Computed values

Crystal	Space group	Functional	Reflectance at 450 nm [%]	Reflectance at 550 nm [%]	Reflectance at 633 nm [%]	Reflectance at 650 nm [%]
Ta2FeAl3	No. 194	r2SCAN	51	51	51	51
UCo4Sn	No. 216	r2SCAN	54	56	62	63
La3Pd4Si4	No. 71	r2SCAN	39	37	45	48
Ti2Cu2Zn	Cmmm	r2SCAN	54	58	60	60
Ca4PdAg	P4/mcc	r2SCAN	54	71	76	77
Ti2FeNi	No. 123	r2SCAN	49	48	50	49
Y3Au4Sn2Si2	No. 71	r2SCAN	50	52	54	54
BaPd2As2	No. 129	r2SCAN	22	47	56	59
Mg5GaAl2	Cmcm	r2SCAN	88	88	87	87
SiTe	No. 164	r²SCAN+rVV10	48	60	57	55
Pd6SnB2	No. 12	r2SCAN	48	49	52	53
ScNbRh2	No. 123	r2SCAN	48	56	60	60
MgIn11	P4/mmm	r2SCAN	91	91	90	90
NbPt12Ga3	No. 123	r2SCAN	62	63	60	60
Ba2AlGe3	Fmmm	r2SCAN	39	43	34	33
Sc5Ni4Si6	Immm	r2SCAN	46	51	50	49